Calculated properties

Compound, Case, Theory, Remark, "Ga 2p chemical shift in binding energy, referenced to the average of all Ga sites in the defect-free film [eV]"
low-density non-crystalline InGaZnO₄ (mass density 5.24 g/cm³), "Ga atom (with a share of the trapped electrons; neighbours O at 1.88, 1.90 and 1.96 Å; nearest metal Zn at 2.51 Å; 1.62 Å from the defect) at an O vacancy (charge 0; the missing O was bonded to 2 In, 1 Ga and 1 Zn; nearest metals Ga at 1.6 Å, Zn at 1.7 Å, In at 2.5 Å, In at 3.2 Å and Ga at 3.8 Å)", HSE06 ΔSCF on r²SCAN geometries, not checked against measurements; a learned potential made the glass, -0.75